According to r2SCAN+U, Mn4MgCu3O12 in Im-3, no. 204 has a conduction-band density-of-states effective mass of 1.3 m0, a Nc at 300 K of 3.7e+19 cm⁻³, a CB1–CB2 separation within the CBM spin channel of 0.00 eV, an energy separation to the opposite-spin conduction band minimum of 1.29 eV, an effective mass of a hole (m*h) of 1.2 m0 and a density-of-states mass md* for holes of 1.4 m0.
At the r2SCAN level, Na3BiO3 in I-43m shows a conduction-band density-of-states effective mass of 17 m0, a Nc at 300 K of 1.8e+21 cm⁻³, a ΔE to next CB of 0.00 eV, an effective mass of a hole (m*h) of 12 m0, a density-of-states mass md* for holes of 20 m0 and a NV (300 K) of 2.2e+21 cm⁻³.